Calculated properties

- TaMoS4, atomically thin sheet, in-plane strain: +1.5%, biaxial: PBE D(E) averaged from about 0.2 eV below to about 0.2 eV above E_F 0.420 states/eV per atom, ΔE vs. the undeformed cell 6.397 meV per atom, mean in-plane stress (σ_xx + σ_yy)/2 (negative in compression) 2.190 N/m
- orthorhombic ZrVSi2 (Pmmm): LDA D(E) averaged from about 0.2 eV below to about 0.2 eV above E_F 0.742 states/eV per atom, Fermi velocity averaged over the Fermi surface 3.760 10⁵ m/s
- Ni4SiGe3 (Pm): LDA D(E) averaged from about 0.2 eV below to about 0.2 eV above E_F 0.319 states/eV per atom
- eta-Hf3N2, uniaxial strain ε = +2% along [0001]: RPBE D(E) averaged from about 0.2 eV below to about 0.2 eV above E_F 0.309 states/eV per atom, ΔE vs. the undeformed cell 6.079 meV per atom, axial stress under uniaxial loading (tensile positive) 6.540 GPa